PBEsol ΔSCF on r²SCAN+rVV10 geometries predicts that a surface Zn atom (bonded to 3 O, and to O of the adsorbate; 1.3 Å below the adsorbate-free surface's top heavy atom; one of 2 alike) beside intact adsorbed CO2 on hydroxylated wurtzite ZnO(0001) (5.6 bridging OH/nm²) (coverage 0.92 per nm²) (remark: the slab has an unscreened polarization field; the slab's own field lowers the top's lines by roughly 0.2 eV against the substrate's; its calibration, in a metal, may not carry over; a bond of the surface opens) has an E_B(Zn 2p3/2) (adsorbate-free surface E_vac = 0, calibrated to one experimental line) of 1024.18 eV.

HSE06 ΔSCF on r²SCAN+rVV10 geometries gives a Zn atom (in C2H5Zn; bonded to C, and to 2 O of the surface) of the adsorbed product of the step O-H* + ZnEt2 → O-ZnEt* + C2H6 on GaAs(110), with one OH on each top Ga and one H on each top As (coverage 0.74 per nm²) (remark: its lab check passed, but had no case like this; the surface is metastable, as it has a lower form; its calibration, in a metal, may not carry over; the product may have lower forms) an E_B(Zn 2p3/2) (adsorbate-free surface E_vac = 0, calibrated to one experimental line) of 1026.17 eV.